Simulation summary

Within BEEF-vdW, SrPb₄Se₂S₃ (space group Immm) is found to have an energy of formation of -0.93 eV per atom.

CoNi₂Au₃Sn₆ (space group C2/m) was studied in SevenNet-0 (machine-learned potential), where its energy of formation equals -0.22 eV per atom.

YSc₂Pd₄In (space group R3̄m) was studied in DFT (LDA) (remark: doubtful: it includes the strain energy of another functional's geometry), where its energy of formation equals -0.85 eV per atom.

MgSn₂O₃ (space group C2/m) was studied in DFT-PBEsol, where its energy of formation equals -1.67 eV per atom.

Within DFT-PBEsol, AgRh5Co6Al4 (space group Cm) is found to have an energy of formation of -0.32 eV per atom.

TiHf₅Zr₃ (space group P6̄2m) was studied in DFT-PBEsol, where its energy of formation equals 0.03 eV per atom.

Within SevenNet-0 (machine-learned potential), Ta₂Co₂Al (space group P4/mbm) is found to have an energy of formation of -0.34 eV per atom.

Within rVV10, MnNiSTe (space group R3m) is found to have an energy of formation of -0.33 eV per atom.